otherwise H-passivated Si(001)-2×1 surface, reaction SiH3* + H* → SiH2* + H2(g) (elimination from an adsorbed fragment; the group's H leaves with the other site's H, and its Si atom bonds to that site) at neighbouring atoms of two dimers in one row (Ge-SiH3 and Ge-H), cell cross-section 2.36 nm² parallel to the surface by transition-state theory on RPBE//r2SCAN+rVV10 (remark: not checked against measurements) → log10 of the rate constant of crossing the barrier in s⁻¹ (400 °C) -2.1, log10 of the rate constant of crossing the barrier in s⁻¹ (600 °C) 1.8, log10 of the rate constant of crossing the barrier in s⁻¹ (800 °C) 4.3, log10 of the rate constant of crossing the barrier in s⁻¹ (1000 °C) 6.0
Cl-terminated Si(100)-(2×1), one Cl per dimer atom, etch step (*Ge)2SiCl2 + Cl(g) → (*Ge)SiCl3 + *Ge• (Cl• breaking the Si-Ge back bond, from the Si side; once the site has reacted with 1 Cl2; Ge in place of two of the site's Si neighbours), simulation cell with a 1.18 nm² cross-section parallel to the surface by transition-state theory on r2SCAN+rVV10 (remark: this method missed its lab check on barriers; includes the strain of a crowded layer; semilocal DFT tends to lower or remove radicals' barriers; the path was followed in a higher electronic state; the saddle may be that of another motion) → log10 of the rate constant of crossing the barrier in s⁻¹ (from the adsorbed state, 25 °C) 11.2, log10 of the rate constant of crossing the barrier in s⁻¹ (from the adsorbed state, 250 °C) 11.6, log10 of the rate constant of crossing the barrier in s⁻¹ (from the adsorbed state, 600 °C) 11.8
amorphous SiO2 with 4.1 OH/nm², reaction O-H* + O-AlMeCl* → (O)2AlCl* + CH4 (later ligand exchange; following O-H* + AlMe2Cl → O-AlMeCl* + CH4; the grafted Al is bonded to one O and one OH of the surface), cell cross-section 1.45 nm² parallel to the surface by transition-state theory on ωB97M-V//r2SCAN+rVV10 (remark: r2SCAN+rVV10 missed its lab check on barriers; one patch of a glass that a learned potential made) → log10 of the rate constant of crossing the barrier in s⁻¹ (100 °C) -5.5, log10 of the rate constant of crossing the barrier in s⁻¹ (200 °C) -1.6, log10 of the rate constant of crossing the barrier in s⁻¹ (300 °C) 1.0, log10 of the rate constant of crossing the barrier in s⁻¹ (400 °C) 2.8
clean strained-Si (001) surface (2×1, −1.5% in-plane strain), reaction C (second layer) + Si (top layer) → C (top layer) + Si (second layer) (direct exchange between the top two layers; the two bonded atoms swap places directly, with no adatom or vacancy to help), cell cross-section 2.29 nm² parallel to the surface by transition-state theory on rev-vdW-DF2//r2SCAN+rVV10 (remark: not checked against measurements; a bare dimer is flat rather than buckled in some state) → log10 of the rate constant of crossing the barrier in s⁻¹ (400 °C) -3.2, log10 of the rate constant of crossing the barrier in s⁻¹ (600 °C) 0.6, log10 of the rate constant of crossing the barrier in s⁻¹ (800 °C) 2.9, log10 of the rate constant of crossing the barrier in s⁻¹ (1000 °C) 4.6